Calculated properties

1. Pd5B2 (C2/c), at a temperature of 300 K: DFT-r2SCAN frequency below which heat is carried in 100 nm grains (50%) 70 cm-1, frequency below which heat is carried in 100 nm grains (90%) 163 cm-1
2. Pt2La2O7 (Fd-3m), at a temperature of 300 K: DFT-r2SCAN frequency below which heat is carried in 100 nm grains (50%) 83 cm-1, frequency below which heat is carried in 100 nm grains (90%) 235 cm-1